DFT results

| crystal | space group | functional | remark | result |
|---|---|---|---|---|
| tetragonal Na2O | No. 136 | PBEsol | doubtful | softest optical mode frequency at q = 0 (negative if unstable) 73.42 cm^-1 |
| triclinic BrCa2Cl5Li2 | No. 1 | LDA | - | mean atomic volume 22 Å³ per atom |